Calculated properties

formula  symmetry  case  method  remark  result
amorphous Ga-Zn oxide (Ga:Zn = 1:5)  -  O atom (bonded to 4 Zn; 3.21 Å from the defect) at an O vacancy (charge 0; the missing O was bonded to 1 Ga and 3 Zn; nearest metals Ga at 1.6 Å, Zn at 1.7 Å, Zn at 2.6 Å, Zn at 2.8 Å and Ga at 3.2 Å)  LAK on r2SCAN geometries  such values missed their lab check; a learned potential made the glass  ¹⁷O quadrupolar coupling constant C_Q 4.70 MHz
free-standing (0001) film of 6 cation layers cut from hexagonal (P-3m1) La₂O₃  -  indexed on a 3.9 × 3.9 × 6.1 Å cell, 2×2 cell, bare, doped with 2 N for O and 1 O vacancy per 53 Å² cell, dopants in the middle layers  PBEsol on r2SCAN+rVV10 geometries  not checked against measurements  nitrogen doping energy ΔE for film + NH₃ → doped film + H₂O 3.626 eV per N; vacuum-level step change abs(ΔE_vac(doped) − ΔE_vac(undoped)) 0.40 eV
beta-silicon nitride  -  C incorporated on the Si sublattice paired with Ti incorporated on the Si sublattice, charge 0, atom: Ti with 4 N at 1.88 to 1.92 Å, part of the defect  PBEsol ΔSCF on r2SCAN geometries  such values missed their lab check, which had only other elements  Ti 2p core-level binding energy shift relative to substitutional Ti on the Si site in charge state 0 -0.02 eV
hydroxylated rutile SnO₂(110) carrying 4.7 atop and 4.7 bridging OH per square nanometre, after 2.3 OH per square nanometre were swapped for Br  -  reaction OH(surface) + 1/2 Br2(g) → Br(surface) + 1/2 O2(g) + 1/2 H2(g), 1.29 nm² cell  RPBE//r2SCAN+rVV10  not checked against measurements; sensitive to the slab's thickness  avg. reaction energy, zero to current coverage 1.57 eV
Pt(CH2)(CH3)2Cp adsorbed on Pt(111)  -  -  rev-vdW-DF2  an adsorbate's ring lies on the surface, and has nearly left its metal; some starts fell apart, so it may be short-lived  net Bader charge of the adsorbate 0.22 e; work function shift on adsorption at 1 adsorbate per 1.29 nm² -1.22 eV; harmonic ν_max of the adsorbate 3092 1/cm
amorphous oxide of Ga and Zn in the atomic ratio 1:1  -  O atom (of a hydroxyl; neighbours Ga at 1.88 Å (which has 4 O), Ga at 1.90 Å (4 O); H at 1.003 Å; 1.0 Å from the defect) at interstitial H (charge +1; as a hydroxyl; nearest metals Ga at 2.4 Å, Ga at 2.5 Å, Zn at 2.8 Å, Zn at 2.8 Å and Ga at 3.0 Å)  r2SCAN with half a core hole  such values missed their lab check; a learned potential made the glass  O K-edge NEXAFS onset shift referenced to the same atom without the defect 2.59 eV; shift in the center of gravity of the O K-edge absorption relative to the same atom without the defect 1.60 eV
O interstitial at the Σ11 (113)/[11̄0] symmetric tilt GB in CoSi₂ (fluorite structure)  -  one solute atom per 0.94 nm²  PBEsol  not checked against measurements; it's nearly two separate defects in one place; on the faces it's nearly two separate defects; the fracture surfaces are metastable  solute-induced change in the work of separation per solute atom in the Rice-Wang model, solute staying where cleavage leaves it (negative = embrittling) -1.24 eV
α-cristobalite SiO₂(101) surface with 4.9 single silanol groups per nm²  -  band of the O-H stretch of weakly hydrogen-bonded OH bonded to Si (one mode per cell) at the reacting site before the step O-HfCl3* + tBuOH → O-HfCl2(OtBu)* + HCl (earlier: HfCl4 binds at O-H and loses Cl as HCl), 1.6 nm² cell  rev-vdW-DF2  such values missed their lab check in r2SCAN+rVV10  harmonic wavenumber 3642 1/cm
α-alumina  R3̄c, no. 167  Ga incorporated on the Al sublattice paired with Mg incorporated on the Al sublattice, charge +2, spin 3/2, about C1 symmetry, nucleus: Ga with 6 O at 1.87 to 2.08 Å, part of the defect, 4.92 Å from the atom with the most spin  HSE06  the isotropic part lacks core polarization  Fermi contact term for ⁶⁹Ga -3.31 MHz; dipolar hyperfine coupling T(⁶⁹Ga) (A∥ = A_iso + 2T) 0.32 MHz
amorphous InGaZnO4  -  Zn atom (bonded to 4 O; 2.90 Å from the defect) at an O vacancy holding one H (charge -1; as H on metal; the missing O was bonded to 1 In, 1 Ga and 1 Zn; nearest metals Ga at 1.7 Å, Zn at 1.7 Å, In at 2.4 Å, Ga at 2.6 Å and In at 2.9 Å)  r2SCAN  such values missed their lab check; a learned potential made the glass; it may ionize in a larger cell; metals trap two of the electrons, and in HSE06 such forms are almost never as stable as charge +1  nuclear quadrupole coupling constant C_Q of ⁶⁷Zn 16.0 MHz; asymmetry η_Q of the quadrupole coupling tensor 0.34
monoclinic ZrO2  P21/c  C on O's site next to Y on Zr's site, charge 0, spin 1/2, on the O site with 3 Zr at a mean 2.09 Å, about C1 symmetry  HSE06  -  sum of C atomic spin populations 0.70 electrons; sum of O atomic spin populations 0.21 electrons; sum of Y atomic spin populations 0.00 electrons; sum of Zr atomic spin populations 0.08 electrons
Pd2Al3  P-3m1  interstitial N, having pushed one Pd off its site  r2SCAN  -  Δr(N, nearest ideal Pd site) 1.40 angstrom
reaction Si3H8* → SiH3SiHSiH3* + H* on Si-terminated IrSi(011) (axes b < a < c) precovered with 2.5 CH2CHCH2 per nm²  -  1.57 nm² cell  harmonic transition-state theory on RPBE//rev-vdW-DF2  it may split as it lands; the layer rearranges into a higher form than its reference, and a lower one may exist; the reactant is unbound in this method, so this means little  log10 k_fwd (s⁻¹) at 200 °C -5.1; log10 k_fwd (s⁻¹) at 300 °C -2.2; log10 k_fwd (s⁻¹) at 400 °C -0.1
Pt₂Al₃  P3̄m1, no. 164  O interstitial paired with an Al monovacancy, vacancy on the 2d Al site  LAK + defect scattering theory  not checked against measurements; only metastable, as the same atoms are lower as a pair  orientationally averaged specific residual resistivity (dilute limit) 32.2 μΩ cm per at.%
Si–O bond cleavage in SiF₃-OB(OH)₂ (a borosilicate glass cluster model) by H₃PO₄ in aqueous solution  -  3 further explicit waters, etchant at 1 mol/L, associative path  r2SCAN-D4/SMD//B3LYP-D4  this method missed its lab check  ΔG_PC relative to isolated reactants (T = 25 °C) 0.6 kJ mol⁻¹
oxidation of the Ge–Sn bond in the GeSn cluster model GeF₃-SnH₃ by HO₂⁻ in water  -  3 further explicit waters, etchant at 1 mol/L, multistep oxidation  ωB97M-V/SMD//B3LYP-D4  this method missed its lab check; another path, with a much lower barrier, may be taken instead; a lower path may exist; probably too high, as this functional overestimates saddles with a long O-O bond  overall free-energy barrier ΔG‡ (25 °C, largest climb from the reactants or any earlier minimum, even an off-pathway one) 81.8 kJ mol⁻¹; log10 of the reaction rate per bond in 1/s from the Eyring equation at 25 °C with 1 M etchant -1.5